Calculated properties

According to r²SCAN+rVV10 on rescaled rev-vdW-DF2 geometries, inward diffusion of N at the Mo/Si-terminated tetragonal MoSi2(110) surface (the most weakly bound atom of an adsorbed layer of 5.6 N atoms/nm² (3 per cell), with the others left on the surface, from its most stable site up to 2.15 Å deep to that 2.15 to 4.3 Å deep) (remark: not checked against measurements; metastable, as a structure with another adatom moved lies lower; not the effective barrier, as the route passes a lower minimum that would trap the atom) has an energy of the saddle point relative to the starting site (without zero-point energy) of 2.44 eV.